| Formula | Symmetry | Case | Method | Calculated VBM–CBM gap [eV] |
|---|---|---|---|---|
| trigonal ZrTaW4N6 | P3m1 | +1.5% biaxial strain parallel to (0001) | PBEsol | 0.00 |